Simulation summary

Formula & System & Functional & Remark & Result \\
\hline
pristine (010) facet of β-phase Ga$_2$O$_3$ & etch step *OH + *OH → *O + H2O(g) (H2O forming from OH and a neighbouring OH; once the site has reacted with 2 HF), simulation cell of 1.37 nm² & r2SCAN+rVV10 & not checked against measurements; a higher saddle may lie on the way; the initial surface may have a lower form; the product is barely a minimum; the saddle covers only a later part of the step; the saddle covers only part of the step; the surface is metastable, as it has a lower form & activation energy of the reverse reaction starting from the adsorbed products 0.01 eV \\
Si (silicon) & S–Te defect pair (S$_{\mathrm{Si}}$–Te$_{\mathrm{Si}}$), minimum-energy configuration at every charge state & DD-r2SCAN & - & Ω$_{rel}$ at q = 0 10.3 Å^3; slope of the defect formation energy versus biaxial strain in the (001) plane (tensile positive) for charge state 0 -81 meV/%; minimum ∂E$_{form}$/∂ε over orientations, uniaxial tension along [110] with lateral relaxation, charge state 0 -52 meV/%; maximum ∂E$_{form}$/∂ε over orientations, uniaxial tension along [110] with lateral relaxation, charge state 0 -24 meV/% \\
nitrogen vacancy with added fluorine near the interface between Si$_3$N$_4$ and (001) silicon & distance from interface 1 into the amorphous Si$_3$N$_4$: 3.7 Å & TASK & one site in one model; shallow levels aren't counted & charge state stable for all Fermi levels in the Si band gap 0.00 e \\
dissociation of adsorbed BHOC(CF$_3$)(CHC(CF$_3$)(O)) into adsorbed BOC(CF$_3$)(CHC(CF$_3$)(O)) and an adsorbed H atom on the (100) surface of Ir & - & RPBE//rev-vdW-DF2 & the saddle is mainly another motion than the bond's breaking & barrier height from the adsorbed reactant to the transition state 0.22 eV \\